{"formula": "Ga at the Σ7 (21-30)[0001] symmetric tilt grain boundary in hcp Ru", "case": "substituting for Ru 2.7 Å from the boundary plane, one solute atom per 0.61 nm²", "xc": "r2SCAN", "remark": "this method missed its lab check", "segregation energy from a substitutional site in bulk Ru (negative if bound) [eV]": -0.46}
{"formula": "freestanding (110)-oriented rutile TiO₂ (P42/mnm) film 6 cation layers thick", "case": "2×1 cell, bare, doped with 1 Ba for Ti and 1 O vacancy per 38 Å² cell, dopants in the middle layers", "xc": "r²SCAN+rVV10", "remark": "not checked against measurements", "solution energy (taking up rock-salt BaO and giving off rutile TiO2) [eV per Ba]": 1.017, "magnitude of the change on doping in the vacuum-level step [eV]": 0.66}
{"formula": "cubic Y₂O₃", "sg": "Ia3̄", "case": "Ni_Y defect, on the Y site with 6 O neighbours at a mean 2.28 Å, net spin 2 μB at charge -1 and 1 μB at charge -2, in a metastable form at charge -1", "xc": "HSE06", "remark": "one vibration describes it poorly; such barriers missed their lab check, and real ones can be far lower", "classical capture barrier from the configuration-coordinate curves (electron capture at charge -1) [eV]": 0.04, "Marcus capture barrier (electron capture at charge -1) [eV]": 0.02}
{"formula": "hydroxylated α-Al2O3(0001), with 15.3 bridging OH per nm²", "case": "reaction O-H* + Ni(acac)2 → O-Ni(acac)* + Hacac (first ligand exchange), 1.37 nm² cell", "xc": "rev-vdW-DF2//r²SCAN+rVV10", "remark": "not checked against measurements; a structure isn't fully relaxed", "adsorption energy before reaction (negative if bound) [eV]": -1.42}
{"formula": "VN", "sg": "Fm3̄m", "case": "in tension along [100], other stresses relaxed", "xc": "RPBE", "remark": "the same calculation in r2SCAN missed its lab check; in r2SCAN the structure is unstable, or nearly so, even before it's strained; earlier instabilities weren't tested", "ideal tensile strength (first peak of the true stress) [GPa]": 26.8}
{"formula": "AbBcBbA BcCaCcB → AbBcBbA CaAbAaC interlayer slide in parallel bilayer WSi₂N₄", "case": "at +2% biaxial strain, sites lettered from the bottom, anions in capitals", "xc": "rev-vdW-DF2", "remark": "the same calculation in r2SCAN+rVV10 missed its lab check", "width of a shear domain wall (Frenkel-Kontorova model) [nm]": 6.88}
{"formula": "P42/nmc tetragonal Hf₀.₅Zr₀.₅O₂:(Al,F), Al on 6.25% of cation sites, F on 3.12% of anion sites", "case": "stress-free, one quasi-random Hf15Zr15Al2O62F2 cell", "xc": "r²SCAN+rVV10", "remark": "not checked against measurements", "Hill bulk modulus [GPa]": 178, "Hill shear modulus [GPa]": 50}
{"formula": "reactant complex (RC) for the ligand-exchange reaction ScCl₃ + SiF₄ → ScCl₂F + SiClF₃ in the gas phase", "case": "singlet", "xc": "ωB97X-D3(BJ)", "entropy at 298 K and 1 bar relative to the separated reactants [J/(mol K)]": -134.5, "total Hirshfeld charge on the first reactant's atoms [e]": -0.19}
{"formula": "unsupported 6-cation-layer (010) slab cleaved from ferroelectric o-Hf₀.₅Zr₀.₅O₂ (Pca21)", "case": "polar axis c, Hf and Zr in alternate planes, with 3 H2O taken up on each face per 27 Å² cell", "xc": "r²SCAN+rVV10", "remark": "not checked against measurements; some molecules are loosely bound and turn easily; sensitive to the arrangement of H", "magnitude of the difference between its faces' vacuum levels [eV]": 0.06}
{"formula": "gas-phase abstraction Ni(Me-amd)2 + H → Ni(CH3NC(CH2)NCH3)(Me-amd) + H2", "case": "Me-amd: N,N'-dimethylacetamidinate", "xc": "ωB97X-D3(BJ)", "reaction entropy at 298 K and 1 bar [J/(mol K)]": 28.8, "zero-point contribution to the reaction enthalpy [kJ/mol]": -10.8}
{"formula": "m-HfO₂", "case": "Nᵢ–Ti_Hf complex, charge -1, on the O site with 3 Hf at 2.04 to 2.14 Å, atom: O with 1 N at 1.46 Å, 1 Ti at 1.95 Å and 2 Hf at 2.17 to 2.72 Å, part of the defect", "xc": "r2SCAN", "Bader charge of O (ground state) [e]": -0.80}
{"formula": "HfN", "sg": "Fm3̄m", "case": "vacancy-mediated migration of Cd, on N's site, paired with a vacancy of N", "xc": "RPBE on r²SCAN geometries", "remark": "not checked against measurements", "solute-vacancy binding energy (positive if they attract) [eV]": 0.25}
{"formula": "amorphous HfO2 on amorphous In3GaZn2O8", "case": "O atom (bonded to 2 Al at 1.78 to 1.82 Å and 1 Zn at 1.88 Å; bonded to the added Al; 1.2 Å into the amorphous HfO2 from the interface) at an O vacancy with 2 Al in place of 2 Hf beside it (charge 0; 1.1 Å into the amorphous HfO2 from the interface) in a stack", "xc": "r²SCAN ΔSCF on HSE06 geometries", "remark": "atoms' shifts narrowly missed their lab check; one small model of the interface; includes a wider rearrangement of the stack; atoms move off their sites", "core-level O 1s binding-energy shift (relative to the mean line inside the amorphous HfO2 without the defect) [eV]": -0.06}
{"formula": "amorphous InGaO_x (In/Ga = 3/1)", "case": "O atom (bonded to 1 In and 2 Ga; 3.09 Å from the defect) at an O vacancy holding one H (charge -1; as H on metal; the missing O was bonded to 4 In; nearest metals In at 1.7 Å, In at 2.3 Å, In at 2.4 Å, In at 2.7 Å and In at 3.2 Å)", "xc": "r2SCAN", "remark": "not checked against measurements; a learned potential made the glass; it may ionize in a larger cell; metals trap two of the electrons, and in HSE06 such forms are almost never as stable as charge +1; without the cell's charged background, about 0.2 eV higher per unit of positive charge; with the core hole its sign may differ", "initial-state O 1s binding-energy shift (relative to its element's mean in the defect-free film) [eV]": -0.28, "initial-state O 1s binding-energy shift (relative to the same atom without the defect) [eV]": 0.09}
{"formula": "wurtzite GaN", "case": "Mn_Ga–Mg_Ga complex, charge +1, spin 1, about Cs symmetry", "xc": "PBEsol on HSE06 geometries", "net spin on all the Ga atoms [electrons]": 0.12, "net spin on all the Mg atoms [electrons]": 0.01, "net spin on all the Mn atoms [electrons]": 1.76, "net spin on all the N atoms [electrons]": 0.11}
{"formula": "amorphous InGaO_x (In/Ga = 1/5)", "case": "O atom (bonded to 1 In and 2 Ga; 2.84 Å from the defect) at an O vacancy holding two H (charge 0; as two H on metals; the missing O was bonded to 1 In and 2 Ga; nearest metals Ga at 2.0 Å, In at 2.0 Å, Ga at 2.4 Å, Ga at 3.0 Å and Ga at 3.2 Å)", "xc": "r2SCAN", "remark": "such values missed their lab check; a learned potential made the glass; the sign means little, as η is near 1", "quadrupole coupling C_Q of ¹⁷O [MHz]": 4.18, "field-gradient asymmetry η": 0.92}
{"formula": "freestanding (100)-oriented film of rocksalt MgO (Fm-3m, 7 cation layers thick)", "case": "3×3 cell, bare, doped with 1 Zn for Mg per 79 Å² cell, dopants in the middle layers", "xc": "LDA on r²SCAN+rVV10 geometries", "remark": "not checked against measurements", "solution energy (taking up wurtzite ZnO and giving off rock-salt MgO) [eV per Zn]": 0.139, "magnitude of the change on doping in the vacuum-level step [eV]": 0.00}
{"formula": "bilayer MoSSe with the Se–Se interface (S–Mo–Se/Se–Mo–S) and AbA BcB stacking", "case": "at -4% biaxial strain, sites lettered from the bottom, anions in capitals", "xc": "r²SCAN+rVV10", "remark": "not checked against measurements", "valence band maximum relative to the vacuum above (at K) [eV]": -6.128, "share of the valence band maximum on layer 1 from the bottom [%]": 0.00, "share of the valence band maximum on layer 2 from the bottom [%]": 100, "conduction band minimum relative to the vacuum above (at 0.56 of the way from Γ to K) [eV]": -4.657, "share of the conduction band minimum on layer 1 from the bottom [%]": 54, "share of the conduction band minimum on layer 2 from the bottom [%]": 46}
{"formula": "ZnGaInO₄", "sg": "P2/m", "case": "V_In–Si_Ga complex, with its cations ordered, on the In site with 6 O neighbours at a mean 2.19 Å, net spin 1 μB at charge -1 and 0 μB at charge -2", "xc": "r²SCAN + one-dimensional multiphonon theory with HSE06 coupling", "remark": "from an extrapolated curve; near or past the s-wave limit, so it only shows fast capture; such values missed their lab check badly, and real capture can be far faster", "direct multiphonon capture cross-section at 300 K (hole capture at charge -2) [cm²]": 3.4e-14}
{"formula": "CdMg₃Te₄", "sg": "P4̄3m", "case": "Ru_Mg defect, an ordered alloy", "xc": "HSE06", "zero phonon line (hole capture at charge -1) [eV]": 1.72, "relaxation energy (hole capture at charge -1) [eV]": 0.17, "emission peak if radiative (hole capture at charge -1) [eV]": 1.55, "emission width at 300 K (hole capture at charge -1) [eV]": 0.22}
{"formula": "quartz-type GeO₂", "case": "F_O defect, net spin 1 μB at charge 0 and 0 μB at charge -1, in a metastable form at charge 0", "xc": "HISS", "remark": "one charge is never the lowest (negative U); it has rearranged away from the named sites; one vibration describes it poorly; from an extrapolated curve; such barriers missed their lab check, and real ones can be far lower", "classical capture barrier from the configuration-coordinate curves (hole capture at charge -1) [eV]": 1.30}
{"formula": "gaseous InCl2(hfac)", "case": "name: dichloro(hexafluoroacetylacetonato)indium", "xc": "binary-encounter-Bethe (BEB) theory on G0W0 levels//ωB97X-D3(BJ)", "remark": "not checked against measurements", "electron energy at the peak of the ionization cross section [eV]": 97}
{"formula": "Cl-terminated Si₀.₅Ge₀.₅(100)-(2×1) with one Cl per dimer atom", "case": "etch step (*Si)SiCl3 + HCl(g) → *SiH + SiCl4(g) (HCl breaking the last Si-Si back bond; once the site has reacted with 2 HCl), at the Si that starts bonded to Cl at 2.04, Cl at 2.04, Cl at 2.04 and Si at 2.38 Å, whose 2.38 Å bond breaks, 1.22 nm² cell", "xc": "RPBE//r²SCAN+rVV10", "remark": "not checked against measurements; includes the strain of a crowded layer; one random arrangement of the alloy", "adsorption energy before reaction (negative if bound) [eV]": 0.06}
{"formula": "gaseous Te(NHMe)(NEtMe)", "case": "name: (ethylmethylamido)(methylamido)tellurium", "xc": "ωB97M-V without VV10//ωB97X-D3(BJ)", "remark": "not checked against measurements", "mean static electronic polarizability [Å³]": 16.1}
{"formula": "amorphous Si3N4 with 4.3 NH2 and 4.3 NH per nm²", "case": "etch step (*N)3Si(NH2) + HCl(g) → (*N)3SiCl + NH3(g) (HCl replacing NH2), at the Si that starts bonded to N at 1.72, N at 1.75, N at 1.77 and N at 1.77 Å, whose 1.72 Å bond breaks, 1.16 nm² cell", "xc": "HSE06-D3(BJ)//r²SCAN+rVV10", "remark": "not checked against measurements; a proton is already shared or passed in the adsorbed state; one patch of a glass that a learned potential made; one site of one small amorphous model; the surface is metastable, as it has a lower form", "adsorption energy before reaction (negative if bound) [eV]": -1.39}
{"formula": "ferroelectric NbLiO₃", "sg": "R3c", "case": "Hf_Nb defect, in the growth that favours it most, with chemical potentials relative to the elements of -9.21 eV for Hf and -7.72 eV for Nb", "xc": "r²SCAN with HSE06 band edges", "remark": "not checked against measurements", "formation energy with Fermi level at valence band top (charge +1) [eV]": 0.88}
{"formula": "amorphous SiOₓ with x = 1.75 (modelled as Si40O70)", "case": "reaction Si-O + H2 → Si-H + H-O of one molecule with one Si-O bond, at one 1.62 Å bond picked as typical, with the attacked Si bonded to 4 O, and the leaving O to 2 Si at an angle of 125° to the bond", "xc": "r²SCAN+rVV10", "remark": "this method missed its lab check on reaction energies; the glass is a bond-switching model", "reaction energy (from the free gas and the empty glass, negative if favourable) [eV]": 1.59}
{"formula": "monoclinic Ga₂O₃", "case": "Na_Ga defect, on the Ga site with 6 O neighbours at a mean 2.00 Å, net spin 2 μB at charge +2 and 1 μB at charge +1", "xc": "r2SCAN", "remark": "one charge would lose its carrier to a band", "mass-weighted displacement ΔQ between the charge states (+2/+1) [amu^½ Å]": 1.97, "largest displacement of an atom between the charge states (+2/+1) [Å]": 0.16}
{"formula": "acetic acid adsorbed on fluorinated MgO(111), with 13.1 bridging F per nm²", "case": "coverage 1.09 per nm², intact", "xc": "r²SCAN+rVV10", "net Bader charge on the adsorbate [e]": 0.01, "vacuum level shift on adsorption [eV]": -0.07}
{"formula": "SiHCl₃* → SiCl₃* + H* on the Si-terminated tetragonal WSi₂(112) surface with 4.0 N(CH₃)₂/nm² preadsorbed", "case": "1.24 nm² cell", "xc": "optB88-vdW//rev-vdW-DF2", "remark": "the same calculation in rev-vdW-DF2 missed its lab check on clean surfaces' barriers; the barrier may be too low, as DFT didn't follow the whole path", "activation barrier from the adsorbed reactant [eV]": 0.86, "energy of the transition state relative to the gas-phase reactant [eV]": 0.35}
{"formula": "HfO₂ in the antipolar Pbca structure, dual-substituted on the cation sublattice with 6.25% La and 6.25% Nb", "case": "clamped to the polar phase's (001) plane at -2% biaxial strain, in its own lowest orientation, one quasi-random Hf28La2Nb2O64 cell", "xc": "r²SCAN+rVV10", "volume per cation site [Å³]": 33.50, "mean in-plane stress (positive if tensile) [GPa]": 0.0}
{"formula": "the reaction CH2OH* → CHOH* + H* on Rh(100)", "xc": "optB88-vdW//rev-vdW-DF2", "remark": "not checked against measurements", "reaction energy (each species adsorbed separately) [eV]": -0.32}